Simulation summary

According to r2SCAN-D4/SMD//B3LYP-D4 with 12 explicit outer waters, the aqueous equilibrium [Zn(H2O)6]²⁺ + C2H4NO2⁻ ⇌ [Zn(C2H4NO2)(H2O)4]⁺ + 2 H2O (ligand, in any protonation state: acetohydroxamate) (remark: the same calculation in ωB97M-V/SMD missed its lab check; the method's mean absolute error on like measurements is 1.9 log units) has a decadic logarithm of the complexation constant at 25 °C of 7.4.

According to HSE06-D3(BJ)//r2SCAN+rVV10, the reaction O-Hf(C5H5)(NMe2)2* + O3 → O-Hf(C5H5)(NMe2)(NMeCH2-OOOH)* (oxidant's insertion; following O-H* + HfCp(NMe2)3 → O-Hf(C5H5)(NMe2)2* + HNMe2; the grafted Hf is bonded to one O of the surface) on hydroxylated (101) surface of α-cristobalite SiO2, 4.9 OH nm⁻², all single silanols (cell cross-section 1.63 nm² parallel to the surface) (remark: not checked against measurements; an electron probably moves on adsorption; the surface has already gained unpaired spins) has an adsorption energy before reaction, E(adsorbed) − E(separated) of -0.78 eV.

According to r2SCAN, an O atom (bonded to 1 Ga and 2 Zn at 1.87 to 2.07 Å) in InGaZnO4 in the amorphous state (no defects, quench #5) (remark: such values missed their lab check; a learned potential made the glass) has an electric quadrupole coupling constant C_Q of the O-17 nucleus of -4.40 MHz and an electric-field-gradient (EFG) asymmetry η of 0.22.

According to HSE06-D3(BJ)//r2SCAN+rVV10, WCl5 adsorbed on a full inhibitor layer of (dimethylamino)trimethylsilane (bound by SiMe3(NMe2) + H* → SiC3H9* + C2H7N; 2.7 per nm²) on a-Al2O3 with an OH site density of 7.2 sites/nm² (cell footprint 1.11 nm²) (remark: not checked against measurements; one patch of a glass that a learned potential made; the slab has a lower form) has a molecular ΔE_ads (negative for binding) of -0.87 eV.

At the HSE06 on r2SCAN+rVV10 geometries level, the 180° domain wall on (010) in polar orthorhombic (Pca21) HfO2 (with the tetragonal pattern reversed and the polar layers in register, which is locally Pbca, at +2% biaxial strain across the polar axis) (remark: not checked against measurements) shows a calculated VBM–CBM gap (of a single domain, on the supercell's k-mesh) of 6.1 eV, a calculated VBM–CBM gap (with the walls, on the supercell's k-mesh) of 6.0 eV, an E_VBM − E_VBM(single domain) of -0.01 eV and a CBM shift with respect to the single domain of -0.15 eV.

According to HSE06, the C_Si–P_Si center in β-Si3N4 (ground-state structure at each charge state q) (remark: the supercell may bias an open shell's anisotropy; not checked against measurements) has an ε(0/-1) − E_VBM at ΔV/V = -1.5% (hydrostatic) of 3.838 eV, an ε(0/-1) − E_VBM at ΔV/V = +1.5% (hydrostatic) of 3.744 eV, a defect level E(0/-1) − E_v, (001) biaxial strain of -2% of 4.003 eV, an ε(0/-1) − E_VBM for the lowest-energy orientation under [100] uniaxial stress at -1% strain of 3.831 eV and an ε(0/-1) − E_VBM for the lowest-energy orientation under [100] uniaxial stress at +1% strain of 3.765 eV.

According to r2SCAN+rVV10, the etch reaction Mo(s) + 4 CO(g) → Mo(CO)4(g) of Mo bulk crystal [Im-3m] has an overall reaction energy, normalized per atom removed of -1.61 eV.

At the LC-ωPBE-D3(BJ)/SMD//B3LYP-D4 with no outer waters and a literature proton hydration energy level, the solution-phase equilibrium [VO2F(OH)]⁻ ⇄ [VO3F]²⁻ + H⁺ (solvent: water) (remark: the same calculation in ωB97M-V/SMD missed its lab check; the method's mean absolute error on like measurements is 4.1 log units) shows a pKa value at 25 °C of 15.4.

At the PBEsol + Boltzmann transport with a constant mean free path level, cubic NiAs2 (structure optimized with r2SCAN) (remark: the same calculation in r2SCAN missed its lab check) shows an ordinary Hall coefficient R_0 in the weak-field limit at 295 K (negative for electron-like carriers) of 8.71 ×10⁻¹⁰ m³/C.

At the transition-state theory on rev-vdW-DF2//r2SCAN+rVV10 level, the reaction SiMe3(NMe2) → C5H14NSi* + H* (by C-H scission, with the H going to the surface's N; SiMe3(NMe2) = (dimethylamino)trimethylsilane) on bare TiN(100) surface (A = 1.16 nm², P = 10 Pa) (remark: this method missed its lab check on sticking probabilities; the product can fall back, so it assumes a further step that takes 1 s; with estimated vibrations) shows a log₁₀ of the net reaction rate per surface site (s⁻¹) at 150 °C, side reactions ignored of -16.3, a log₁₀ of the net reaction rate per surface site (s⁻¹) at 250 °C, side reactions ignored of -16.3, a log₁₀ of the net reaction rate per surface site (s⁻¹) at 350 °C, side reactions ignored of -16.3 and a log₁₀ of the net reaction rate per surface site (s⁻¹) at 450 °C, side reactions ignored of -16.2.

According to r2SCAN, the point defect Zn_In in c-In2O3 (24d site, 6-fold O coordination, mean distance 2.19 Å) has a Bader charge of the Zn atom in charge state +2 of 1.43 e, a Bader charge of the Zn atom in charge state +1 of 1.38 e, a Bader charge of the Zn atom in charge state 0 of 1.44 e and a Bader charge of the Zn atom in charge state -1 of 1.36 e.

According to binary-encounter-Bethe (BEB) theory on Hartree-Fock orbitals with an ωB97M-V threshold, gaseous Ru(NMe2)2 (name: bis(dimethylamido)ruthenium) (remark: not checked against measurements; Hartree-Fock's electronic state may differ from DFT's) has a total electron-impact ionization cross section Q_ion(50 eV) of 20.2 Å², a total electron-impact ionization cross section Q_ion(70 eV) of 21.5 Å², a total electron-impact ionization cross section Q_ion(100 eV) of 21.0 Å², a total electron-impact ionization cross section Q_ion(200 eV) of 16.9 Å², a total electron-impact ionization cross section Q_ion(500 eV) of 10.0 Å² and a total electron-impact ionization cross section Q_ion(1000 eV) of 6.09 Å².